With r2SCAN+rVV10, we obtain for the 121Sb Mössbauer spectrum of SrSbTe2F (space group P4/nmm, No. 129) a quadrupole coupling (Sb) of 2.87 mm/s, a field gradient Vzz (Sb) of -6.54 ×10²¹ V/m² and a field gradient's asymmetry (Sb) of 0.00.

Calculations on the 189Os Mössbauer spectrum of TlAg2OsCl8 (space group P-1, No. 2) with r2SCAN+rVV10 yield a quadrupole coupling (Os) of 4.28 mm/s, a field gradient Vzz (Os) of 6.00 ×10²¹ V/m² and a field gradient's asymmetry (Os) of 0.58.

With DFT-r2SCAN, we obtain for the 189Os Mössbauer spectrum of Tl2PbOsO6 (space group R-3, No. 148) a quadrupole coupling (Os) of -1.09 mm/s, a field gradient Vzz (Os) of -1.53 ×10²¹ V/m² and a field gradient's asymmetry (Os) of 0.00.

With DFT-r2SCAN, we obtain for the 189Os Mössbauer spectrum of AcNiOsO6 (space group P312, No. 149) a quadrupole coupling (Os) of -21.28 mm/s, a field gradient Vzz (Os) of -29.9 ×10²¹ V/m² and a field gradient's asymmetry (Os) of 0.00.

Calculations on the 189Os Mössbauer spectrum of TbOsB4 (space group Pbam, No. 55) with DFT-r2SCAN yield a quadrupole coupling (Os) of 5.06 mm/s, a field gradient Vzz (Os) of 7.10 ×10²¹ V/m² and a field gradient's asymmetry (Os) of 0.47.

Calculations on the 189Os Mössbauer spectrum of NaPr2OsO6 (space group P21/c, No. 14) with DFT-r2SCAN yield a quadrupole coupling (Os) of 2.81 mm/s, a field gradient Vzz (Os) of 3.95 ×10²¹ V/m² and a field gradient's asymmetry (Os) of 0.30.

Calculations on the 189Os Mössbauer spectrum of Cs5OsO6 (space group C2/m, No. 12) with DFT-r2SCAN yield a quadrupole coupling (Os) of 20.91 mm/s, a field gradient Vzz (Os) of 29.4 ×10²¹ V/m² and a field gradient's asymmetry (Os) of 0.51.

With DFT-r2SCAN, we obtain for the 189Os Mössbauer spectrum of Li4YOsO6 (space group C2) a quadrupole coupling (Os) of -1.27 mm/s, a field gradient Vzz (Os) of -1.78 ×10²¹ V/m² and a field gradient's asymmetry (Os) of 0.69.

Calculations on the 189Os Mössbauer spectrum of La4OsPtBr2 (space group P2/m, No. 10) with r2SCAN+rVV10 yield a quadrupole coupling (Os) of -11.52 mm/s, a field gradient Vzz (Os) of -16.2 ×10²¹ V/m² and a field gradient's asymmetry (Os) of 0.51.

With DFT-r2SCAN, we obtain for the 189Os Mössbauer spectrum of LiGd2OsO6 (space group P21/c) a quadrupole coupling (Os) of 2.14 mm/s, a field gradient Vzz (Os) of 3.01 ×10²¹ V/m² and a field gradient's asymmetry (Os) of 0.58.

Calculations on the 189Os Mössbauer spectrum of Rb2OsCl6 (space group I4/mmm, No. 139) with r2SCAN+rVV10 yield a quadrupole coupling (Os) of 24.95 mm/s, a field gradient Vzz (Os) of 35.0 ×10²¹ V/m² and a field gradient's asymmetry (Os) of 0.00.